DFT results

Formula  Symmetry  Case  Functional  Remark  Result
gaseous IrF2  -  name: iridium difluoride  ωB97M-V without VV10//ωB97X-D3(BJ)  not checked against measurements  isotropic static electronic polarizability 4.98 Å³
Co(0001) (clean surface)  -  reaction TiCl4 → TiCl3* + Cl*, supercell area of 0.84 nm²  r2SCAN+rVV10  not checked against measurements  ΔE_rxn (separated reactants → adsorbed products) -2.71 eV
δ-Ni2Si(100) slab in which one Si atom 3.1 Å below the Ni-terminated surface is replaced by C  -  unit cell with b < a < c  r2SCAN+rVV10 on rescaled rev-vdW-DF2 geometries  the same calculation in rev-vdW-DF2 missed its lab check on pure metals  E_segr from a like site at 3.5 Å depth to this site (negative if exothermic) 0.11 eV
a-InGaZnO4 at a low density of 5.24 g/cm³  -  O atom (bonded to 1 In and 2 Ga; 2.70 Å from the defect) at an O vacancy holding one H (charge -1; as H on metal; the missing O was bonded to 1 In, 1 Ga and 1 Zn; nearest metals Zn at 1.6 Å, Ga at 2.1 Å, In at 2.7 Å, In at 3.6 Å and In at 3.7 Å)  HSE06 on r2SCAN geometries  such values missed their lab check; a learned potential made the glass; metals trap two of the electrons, and in HSE06 such forms are almost never as stable as charge +1; includes a lasting rearrangement of the glass  ¹⁷O quadrupolar coupling constant C_Q 6.13 MHz
C  Fd-3m, no. 227  silver substitutional (Ag_C), neutral defect with 3 unpaired electrons  PBEsol (partly with r2SCAN force constants) + T-matrix and Boltzmann transport  the same calculation in r2SCAN missed its lab check; leaves out scattering by the defect's spin or reorientation; rough, as it's largely extrapolated to long waves; from a small supercell, whose images affect the defect strongly  phonon heat conductivity for 1 × 10²¹ defects per cubic centimeter at 300 K 119 W/m·K
bare TiN(100) surface  -  bis(ethylbenzene)molybdenum adsorbed on a full inhibitor layer of acetic acid (bound by AcOH → C2H3O2* + ½ H2; 5.6 per nm²), 1.78 nm² slab cell, gas phase at 10 Pa  transition-state theory on optB88-vdW//r2SCAN+rVV10  not checked against measurements; with estimated vibrations  log10(θ) at adsorption-desorption equilibrium for the intact molecule, 250 °C, reactions ignored -8.3
4H-SiC  P63mc  Pd on Si's site, 4H polytype, hexagonal (h) Si site, charge -1, 3 unpaired electrons, no free-carrier scattering, 1e20 defects/cm³, averaged over directions  PBEsol (partly with r2SCAN force constants) + T-matrix and Boltzmann transport  the same calculation in r2SCAN missed its lab check on dopants that give free carriers; the defect's scattering is probably a little low; leaves out scattering by the defect's spin or reorientation; from a small supercell, whose images affect the defect strongly  200 K lattice thermal conductivity 229 W/m·K; 400 K lattice thermal conductivity 117 W/m·K; 600 K lattice thermal conductivity 82.8 W/m·K
wurtzite ZnO  P6_3mc, no. 186  rhodium-for-zinc substitution (Rh_Zn), N↑ − N↓ equivalent to 1 μB at q = +2 and 2 μB at q = +1  HISS  such values missed their lab check  vertical emission energy for recombination of a conduction band electron with the defect in charge state +2 1.33 eV; vertical photoionization energy for hole emission from charge state +2 2.13 eV
amorphous phase of In-Ga-Zn-O with 1:2:1 cation stoichiometry  -  O atom (bonded to 1 In, 2 Ga and 1 Zn at 1.96 to 2.17 Å), undefected host, quenched structure no. 1  r2SCAN with semicore states  such values missed their lab check; a learned potential made the glass  ¹⁷O quadrupolar coupling constant C_Q 1.74 MHz
Ge  Fd-3m  C on Ge's site at the extrinsic stacking fault on (111), charge 0, relative to its site in the bulk  r2SCAN (VASP)  not checked against measurements  relative energy of the site with local cubic stacking at a distance of 1.2 Å from the middle of the fault 0.003 eV; relative energy of the site with local hexagonal stacking at a distance of 2.0 Å from the middle of the fault 0.039 eV; relative energy of the site with local hexagonal stacking at a distance of 4.5 Å from the middle of the fault 0.047 eV; relative energy of the site with local cubic stacking at a distance of 5.3 Å from the middle of the fault -0.007 eV; relative energy of the site with local cubic stacking at a distance of 8.6 Å from the middle of the fault -0.006 eV
rock salt Al0.67Sc0.33N with compensating vacancies on 4.17% of the cation sites and compensating vacancies on 4.17% of the N sites  -  fully relaxed, single Al30Sc16N46 SQS  r2SCAN+rVV10  -  effective coordination number of Al 5.6; mean bond length at Al sites 2.051 Å; effective coordination number of Sc 5.6; mean bond length at Sc sites 2.158 Å; effective coordination number of N 5.5; mean bond length at N sites 2.083 Å
the reaction CH2CCH* → CHCCH* + H* on W(110)  -  -  rev-vdW-DF2  -  TS C···H distance (bond cleavage) 1.42 Å; ν‡ (magnitude of the imaginary frequency, fixed slab) 932 cm-1; net Bader charge of the adsorbate at the transition state -1.75 e; ZPVE correction to the forward barrier height -0.18 eV
wet-etch reaction in which liquid water breaks the Si-Si bond of silicon modeled as a Si(SiH3)(OH)F-SiH3 cluster  -  extra explicit H2O: 3, medium: pure water, path: associative, not the lowest found  DLPNO-CCSD(T)/CBS//B3LYP-D4 plus ωB97M-V/SMD solvation  this method missed its lab check  free energy of activation ΔG_act (25 °C, max. rise from reactants or any prior minimum) 97.1 kJ/mol
gaseous BH2(OtBu)  -  name: (tert-butoxy)borane  ωB97X-D3(BJ)  -  ZPVE 4.048 eV
reaction 7 AlH3(N(CH3)3)(g) + Ta(CH3)3Cl2(g) → Al3Ta(s) + 3 AlH2(CH3)(g) + AlHCl2(g) + 7 N(CH3)3(g) + 7 H2(g)  -  -  RPBE//rev-vdW-DF2  this method missed its lab check, putting depositions too far uphill  ΔE_elec of reaction -0.72 eV; Gibbs free energy of reaction at 200 °C and 1 bar partial pressure of each gas -7.56 eV; Gibbs free energy of reaction at 300 °C and 1 bar partial pressure of each gas -8.86 eV; Gibbs free energy of reaction at 400 °C and 1 bar partial pressure of each gas -10.16 eV
ring opening of adsorbed cyclo[C(CHC)CCCHCH] to CCHCHC(C)CHC* on Ir(111)  -  -  rev-vdW-DF2  this method missed its lab check; the saddle has no imaginary mode on a rigid slab; DFT didn't follow the whole path  forward barrier Ea,fwd, referenced to the adsorbed reactant 0.18 eV
clean m-ZrO2(-111)  -  O atom (in C5HF6O2; bonded to C, and to Zr of the surface; one of 2 alike) of reacted hexafluoroacetylacetone (enol) (split into C5HF6O2 (on Zr) and H (on O)), θ = 0.75 nm⁻²  r2SCAN on r2SCAN+rVV10 geometries  other products may be lower  ground-state Bader charge of O -1.24 e; Bader charge of O with the core hole (hole charge included) -0.75 e; Bader electron gain ΔN of the adsorbate in response to core ionization (overestimates the transferred charge) 0.17
gas-phase reaction Si(CH3)3(NHSi(CH3)3) + cyclo[OSiH2OSiH2] → Si(CH3)3(NHSiH2OSiH2OSi(CH3)3)  -  second reactant: a molecular model of a siloxane ring of two Si; surface modeled: silica  PW6B95-D3(BJ)//ωB97X-D3(BJ)  not checked against measurements  ΔHr(T = 298 K) -157.3 kJ/mol
monoclinic HfO2  P2_1/c, no. 14  nickel-for-hafnium substitution (Ni_Hf), N↑ − N↓ equivalent to 1 μB at q = +1 and 2 μB at q = 0  DD-r2SCAN  the same atoms are lower as another defect; the spin is unsure  (0/+) CTL above the VBM 0.79 eV; donor ionization energy (0/+) 5.79 eV
methylated a-SiO2 representing SiOCH, with surface densities of 2.8 nm⁻² for Si-CH3 and 1.4 nm⁻² for OH  -  reaction O-H* + SiH(NMe2)3 → O-Si(NMe2)3* + H2 (SiH(NMe2)3 = tris(dimethylamino)silane), supercell area of 1.45 nm²  HSE06-D3(BJ)//r2SCAN+rVV10  not checked against measurements; one patch of a glass that a learned potential made; the slab may have a lower form  ΔE_rxn (separated reactants → adsorbed products) -1.86 eV; reaction energy from the separated reactants to the separated products -1.76 eV; gaseous product desorption energy 0.10 eV
gaseous SO(OH)  -  name: hydroxooxosulfur  ωB97M-V//ωB97X-D3(BJ)  not checked against measurements  vertical IE 9.13 eV; adiabatic IE 8.75 eV; vertical EA 0.56 eV; EA_ad 1.01 eV; VDE (anion) 1.30 eV
reaction Mo(N(CH3)2)2* + O* → Mo(CH3NCH2)(N(CH3)2)* + OH* on Mo(111)  -  -  rev-vdW-DF2  this method missed its lab check  activation barrier with respect to the separately adsorbed reactants 0.90 eV
one Ir atom on free-standing monolayer 1T-TiS2 with two S vacancies, one in each face and as close as they can be  -  -  HSE06+rVV10 on r2SCAN+rVV10 geometries  the same calculation in r2SCAN+rVV10 missed its lab check; includes a lasting relaxation of the sheet; the empty opening is metastable  binding energy at the most stable site, relative to the free atom (positive = bound) 6.13 eV; relative energy of the permeation transition state (reference: isolated atom) -4.89 eV; energy change from an adatom on the pristine sheet to the most stable site -1.17 eV; energy of the penetration transition state referenced to the adatom on the pristine sheet 0.08 eV
amorphous phase of In-Ga-Zn-O with 5:1:3 cation stoichiometry  -  In atom (neighbours O at 2.04, 2.05, 2.05, 2.24 and 2.51 Å; nearest metal Ga at 3.22 Å; 2.28 Å from the defect) at an O vacancy (charge +2; the missing O was bonded to 3 In and 1 Zn; nearest metals In at 2.3 Å, In at 2.7 Å, Zn at 2.7 Å, In at 2.8 Å and In at 3.4 Å)  r2SCAN ΔSCF  not checked against measurements; a learned potential made the glass; includes a lasting rearrangement of the glass; without the cell's charged background, about 0.2 eV higher per unit of positive charge  In 3d XPS binding energy shift vs. the mean over In atoms in the defect-free film 0.16 eV